| formula | symmetry | case | functional | remark | result |
|---|---|---|---|---|---|
| tetragonal NbIr2Co intermetallic | No. 123 | Fe_Co center, site fraction 1/8 | GGA-PBEsol | doubtful: the cells may be in different spin or electronic states, so their differences needn't come from the stated change | substitution energy 0.19 eV |
| trigonal Zr6CN2 | No. 162 | - | r2SCAN+SOC | - | DOS within ~0.2 eV of EF 0.926 states/eV per atom |